Computed values

WMoSTe3 in Cm, I substituting for Te (site 1 of 3), 1 in 12 by HSEsol (remark: doubtful) → calculated largest gap near E<sub>F</sub> 0.606 eV
GaAl<sub>5</sub>Sb<sub>6</sub> in R3, rhombohedral, neutral Ga-on-Al antisite (site 2 of 3), calculated in a cell of 48 atoms by SCAN+rVV10 → calculated largest gap near E<sub>F</sub> 0.823 eV, calculated HOMO-LUMO gap 0.823 eV
two-layer pseudowollastonite (CaSiO<sub>3</sub>) by TM → calculated largest gap near E<sub>F</sub> 4.668 eV, calculated HOMO-LUMO gap 4.668 eV
ScAg2ZnF7 in Imm2 by DD-r2SCANH → calculated largest gap near E<sub>F</sub> 6.473 eV, calculated HOMO-LUMO gap 6.473 eV
MgCdZnS<sub>3</sub> in Cm, monoclinic, neutral Mg vacancy, calculated in a cell of 36 atoms by r2SCAN+D3(BJ)-ATM → calculated largest gap near E<sub>F</sub> 2.327 eV, calculated HOMO-LUMO gap 0.000 eV
Si6C5Ge in C222, neutral Si vacancy (3-fold site), 48-atom cell by GW (G₀W₀@HSE06) → calculated largest gap near E<sub>F</sub> 1.310 eV, calculated HOMO-LUMO gap 1.310 eV
ScAl2N3 in Cm by HSE06 → calculated largest gap near E<sub>F</sub> 4.762 eV, calculated HOMO-LUMO gap 4.762 eV
Y<sub>3</sub>In<sub>3</sub>Ga<sub>2</sub>N<sub>8</sub> in Pm, monoclinic by DD-r2SCANH → calculated largest gap near E<sub>F</sub> 2.007 eV, calculated HOMO-LUMO gap 2.007 eV
Zn4SeTe3 in Pmm2, neutral Te vacancy (site 1 of 2), 32-atom cell by HSE06 → calculated largest gap near E<sub>F</sub> 2.123 eV, calculated HOMO-LUMO gap 2.123 eV
LaFBrI in R3m, rhombohedral, Cl incorporated on the I sublattice, 1 of 7 replaced by HSE06+D3(BJ) → calculated largest gap near E<sub>F</sub> 4.127 eV, calculated HOMO-LUMO gap 4.127 eV
In<sub>2</sub>ZrF<sub>6</sub> in P-3m1, trigonal by LDA → calculated largest gap near E<sub>F</sub> 3.061 eV, calculated HOMO-LUMO gap 3.061 eV
RbMgIrCl6 in P312, neutral H interstitial, 27-atom cell by PBEsol → calculated largest gap near E<sub>F</sub> 2.016 eV, calculated HOMO-LUMO gap 0.090 eV
Cd7HgS7Se in R3m, neutral Se-on-S antisite (site 6 of 7), 48-atom cell by HSE06 → calculated largest gap near E<sub>F</sub> 1.102 eV, calculated HOMO-LUMO gap 1.102 eV
TiMn<sub>2</sub>O<sub>6</sub> in P-31m, trigonal, neutral Mn vacancy, calculated in a cell of 27 atoms by HSE06 (remark: not the ground state) → calculated largest gap near E<sub>F</sub> 0.454 eV, calculated HOMO-LUMO gap 0.000 eV, total spin moment per cell 11 Bohr magnetons, maximum local spin moment 2.918 Bohr magnetons
Ba2ZnSi2O7 in C2/c, S substituting for O (site 4 of 4), 1 in 14 by DD-PBE0 → calculated largest gap near E<sub>F</sub> 6.689 eV, calculated HOMO-LUMO gap 6.689 eV
InNH5OF4 in P-1, neutral H vacancy (site 3 of 5), 24-atom cell by HSE06 (remark: doubtful) → calculated largest gap near E<sub>F</sub> 3.964 eV
Ge3Bi10Se2Te21 in P3, close pair by B3LYP → calculated largest gap near E<sub>F</sub> 0.986 eV, calculated HOMO-LUMO gap 0.986 eV
SrBe<sub>2</sub>PAs in I4mm, tetragonal by HSE06 → calculated largest gap near E<sub>F</sub> 1.270 eV, calculated HOMO-LUMO gap 1.270 eV
Ag<sub>2</sub>Cr<sub>2</sub>O<sub>7</sub> in C2/m, monoclinic by r2SCAN+rVV10 → calculated largest gap near E<sub>F</sub> 1.046 eV, calculated HOMO-LUMO gap 1.046 eV
Al7NAs6 in R3 by r2SCAN → calculated largest gap near E<sub>F</sub> 1.698 eV, calculated HOMO-LUMO gap 1.698 eV
InGa<sub>2</sub>P<sub>3</sub> in P-4m2, tetragonal, neutral Ga vacancy (site 1 of 2), calculated in a cell of 24 atoms by HSE06 (remark: doubtful: a missing or small moment may come from starting with too little spin, or none) → calculated largest gap near E<sub>F</sub> 1.533 eV
Mg<sub>3</sub>Zn<sub>4</sub>S<sub>7</sub> in Cm, monoclinic, neutral Zn vacancy (site 3 of 4), calculated in a cell of 42 atoms by r2SCAN+rVV10 → calculated largest gap near E<sub>F</sub> 2.853 eV, calculated HOMO-LUMO gap 0.000 eV
In<sub>5</sub>AlP<sub>3</sub>Sb<sub>3</sub> in Cm, monoclinic, Bi incorporated on the Sb sublattice (next to 4 In), 1 of 9 replaced by HISS → calculated largest gap near E<sub>F</sub> 0.806 eV, calculated HOMO-LUMO gap 0.806 eV
Mg3Cd4Se2Te5 in P1, Hg substituting for Cd (site 1 of 4), 1 in 8 by MN12-SX → calculated largest gap near E<sub>F</sub> 1.887 eV, calculated HOMO-LUMO gap 1.887 eV